First-principles data

Ru [P63/mmc], cleavage through a sheet of interstitial H in the (0001) plane, 5.26 H per nm² or 1 per 3 primitive cells of the plane, neutral cell, cut between atomic planes 2.13 Å apart
functional: r²SCAN
decohesion energy without relaxation at a separation of 0.25 Å beyond the equilibrium interplanar spacing: 0.456 J m-2
decohesion energy without relaxation at a separation of 0.45 Å beyond the equilibrium interplanar spacing: 1.113 J m-2
decohesion energy without relaxation at a separation of 0.51 Å beyond the equilibrium interplanar spacing: 1.322 J m-2
decohesion energy without relaxation at a separation of 0.65 Å beyond the equilibrium interplanar spacing: 1.807 J m-2
decohesion energy without relaxation at a separation of 0.9 Å beyond the equilibrium interplanar spacing: 2.612 J m-2
decohesion energy without relaxation at a separation of 1.4 Å beyond the equilibrium interplanar spacing: 3.797 J m-2